First-principles data

| Compound | Space group | Case | Theory | Remark | Result |
|---|---|---|---|---|---|
| silicon-I | - | Fᵢ-Ge_Si pair, trigonal C_3v center, charge q = -1 | RPBE at r2SCAN's lattice | may depend on the cell's size and k-points | F-Si bond distance at the defect site 1.980 Å |
| free-standing (110) film of 8 cation layers cut from zinc blende (F-43m) AlN | - | Miller indices referred to a 4.4 × 4.4 × 4.4 Å cell, clean surface | r2SCAN+rVV10 | not checked against measurements | surface energy per unit area (mean of both faces) 2.75 J/m2; E_rel (ref. bulk WZ, P63mc) 624.7 meV per cation; energy of the crystal that it was cut from relative to the bulk wurtzite (P63mc) phase 47.6 meV per cation; unsigned vacuum potential jump ΔV_vac between opposite faces 0.00 eV |
| hexagonal ScZn₂ | P6₃/mmc | - | rev-vdW-DF2 | not checked against measurements | heat of formation at 298 K from harmonic phonons -0.357 eV per atom |
| substitutional Mn on the Rh site at the Σ3 (112)[1-10] symmetric tilt grain boundary of CsCl-type RhAl | - | segregation site: most compressed Rh, boundary area per solute atom = 0.87 nm² | DFT-r2SCAN | not checked against measurements | E_seg relative to a substitutional site in bulk RhAl (negative if bound) 0.12 eV |
| aqueous conversion of [Y(C4H4O6)(H2O)5]⁺ (dodecahedral, singlet, ligand bound by 1 alcohol OH and 2 carboxyl O, protonated at alcohol O and coordinated alcohol O) to [Y(C4H4O6)(H2O)4]⁺ (capped trigonal prismatic, singlet, ligand bound by 1 alcohol OH and 2 carboxyl O, protonated at alcohol O and coordinated alcohol O) | - | balanced by liquid water; ligand, in any protonation state: L-tartrate | LC-ωPBE-D3(BJ)/SMD//B3LYP-D4 with no outer waters | not checked against measurements | standard-state Gibbs free energy change (25 °C) 4.3 kJ mol⁻¹ |
| electron-impact fragmentation of Fe(OH)₂ gas into the positive ion Fe(OH)⁺ and the negative ion OH⁻ | - | - | r2SCAN-D4//ωB97X-D3(BJ) | not checked against measurements | thermochemical threshold E_th(0 K) 10.55 eV |
| adsorbed CH₃C(CH₃)N on Si-terminated NiSi₂(111) | - | - | rev-vdW-DF2 | - | sum of net atomic Bader charges over the adsorbate -0.74 e; adsorption-induced work function change at a coverage of one adsorbate per 1.15 nm² -0.66 eV; highest-frequency harmonic mode of the adsorbate 3057 cm⁻¹ |
| ordinary-density a-SiO₂ constructed with a bond-switching algorithm | - | one CO2 molecule, in the ring of 7 Si and 7 O forming one cell's limiting constriction, whose centre lies 2.42 Å from the nearest atom of the undistorted network, shortest contact 2.55 Å for C···O | transition-state theory on r2SCAN+rVV10 | not checked against measurements; the glass is a bond-switching model; uncertain by an order of magnitude or more; a real film may be far more permeable | decimal logarithm of the permeability P (mol m⁻¹ s⁻¹ Pa⁻¹) of that simulation cell in the dilute-gas limit at 200 °C -22.5; decimal logarithm of the permeability P (mol m⁻¹ s⁻¹ Pa⁻¹) of that simulation cell in the dilute-gas limit at 400 °C -20.6; decimal logarithm of the permeability P (mol m⁻¹ s⁻¹ Pa⁻¹) of that simulation cell in the dilute-gas limit at 900 °C -18.5 |
| orthorhombic CsHg₂ | Imma | axes labelled in order of increasing length, a to c | DFT-r2SCAN | - | length of lattice vector a 5.605 Å; lattice constant b 8.759 Å; c-axis lattice parameter 9.383 Å |
| a single C adatom on bare β-Mo2N(001) | - | - | r2SCAN+rVV10 | this method missed its lab check on barriers; the slab's magnetism may be an artefact | lowest-barrier direction's hop activation energy 2.525 eV |
| the gas-phase dissociative ionization e⁻ + Se(NHMe)2 → Se(NHMe)⁺ + NHMe + 2 e⁻ | - | - | ωB97M-V//ωB97X-D3(BJ) | not checked against measurements | thermochemical threshold E_th(0 K) 10.18 eV |
| hexagonal lanthanum oxide | - | Nb_La defect | DD-RSH-CAM | less sure for a partly filled d or f shell; r2SCAN misplaces the host's 4f levels; the host's gap may be too wide | E(+2/+1) - E_VBM 4.50 eV; E_CBM - E(+2/+1) 1.78 eV; E(+1/-1) - E_VBM 4.95 eV; E_CBM - E(+1/-1) 1.33 eV; E(-1/-2) - E_VBM 5.84 eV; E_CBM - E(-1/-2) 0.44 eV |
| a-InGaZnO (In:Ga:Zn = 2:2:1) | - | In atom (neighbours O at 2.13, 2.13, 2.14 and 2.22 Å; H at 1.75 Å; nearest metal In at 3.31 Å; 1.75 Å from the defect) at interstitial H (charge -1; as H on metal; nearest metals In at 1.8 Å, Ga at 2.7 Å, In at 2.9 Å, Ga at 3.3 Å and Ga at 3.7 Å) | DFT-r2SCAN | not checked against measurements; a learned potential made the glass; usually not the lowest form at this charge; includes a lasting rearrangement of the glass; without the cell's charged background, about 0.2 eV higher per unit of positive charge; with the core hole its sign may differ | ΔE_B(In 1s, initial state) with respect to the pristine-film In average -0.48 eV; initial-state In 1s core-level binding energy shift relative to the same atom in the defect-free structure -0.07 eV |
| amorphous SiN:H containing 20 at.% hydrogen (modeled as Si₄₄N₆₂H₂₆) | - | one CO molecule, one cell's permeation bottleneck, transition state, inside a 9 Si/9 N ring, center 1.87 Å from the nearest original glass atom position, tightest contact 1.84 Å from C to H | r2SCAN+rVV10 | the glass is a bond-switching model; for the intact gas, which may also react with the glass | Bader charge q_mol of the molecule -0.15 e; intramolecular bond distance 1.156 Å; largest atomic displacement u_max (glass atoms only) 0.58 Å; strain energy E_strain of the host glass 0.31 eV |
| gas-phase ion-pair formation e⁻ + RuCp(allyl) → RuCp⁺ + allyl⁻ + e⁻ | - | - | PBE0-D3(BJ)//ωB97X-D3(BJ) | not checked against measurements | thermochemical threshold E_th(0 K) 9.13 eV |
| theta-Al2O3 | C2/m | Mg on Al's site, in its lowest form at each charge | DFT-HSE06 | the supercell may bias an open shell's anisotropy; not checked against measurements | ΔE_f (q = 0) at a hydrostatic volume change ΔV/V_0 = -1.5% 115 meV; ΔE_f (q = 0) at a hydrostatic volume change ΔV/V_0 = +1.5% -117 meV; strain-induced shift in formation energy under -2% in-plane biaxial strain on (001), charge state q = 0 241 meV; strain-induced shift in formation energy under +2% in-plane biaxial strain on (001), charge state q = 0 -255 meV; formation energy relative to the unstrained crystal at -1% strain under [100] uniaxial stress, defect charge 0 25 meV; formation energy relative to the unstrained crystal at +1% strain under [100] uniaxial stress, defect charge 0 -25 meV |